{"compound": "CaBi2S4", "space_group": "I422", "method": "DFT (r2SCAN)", "hole effective mass (harmonic mean over directions) [m0]": 0.754}
{"compound": "PbC2O4", "space_group": "C2/c", "system": "+1.6% biaxial strain in the (010) plane, other dimensions held", "method": "vdW-DF2", "remark": "doubtful", "hole effective mass (harmonic mean over directions) [m0]": 1.601}